DFT results

amorphous HfO2 with 6.7 OH per nm², surface Hf atom (bonded to 6 O, and to O of the adsorbate; 3.2 Å below the adsorbate-free surface's top heavy atom) beside intact adsorbed tBuCOOH, coverage 0.84 per nm²; PBEsol ΔSCF on r2SCAN+rVV10 geometries (remark: its lab check passed, but had no case like this; one small patch, and a learned potential made the glass; its calibration, in a metal, may not carry over; at best metastable, as a reacted form is lower; less sure for a transition metal in a compound); core-level Hf 4f7/2 binding energy (from the vacuum level of the adsorbate-free surface, calibrated to one measured line): 20.50 eV